Calculated properties

β-PbF2(111), top Pb atom (originally bonded to 7 F) carrying 1 H (the surface has 1 F fewer), 1.35 nm² cell | r2SCAN+rVV10 | Bader charge of the Pb atom: 1.31 e | outward relaxation of the Pb atom: 0.22 Å | minimum Pb-surface bond length: 2.26 Å | no. of Pb-surface bonds left: 3
YAG (Y3Al5O12) [Ia-3d], Pb on Al's site, on the 16a site with 6 O neighbours at a mean 1.92 Å | r2SCAN meta-GGA | Bader charge of the Pb atom in charge state +1: 2.25 e | Bader charge of the Pb atom in charge state -1: 1.33 e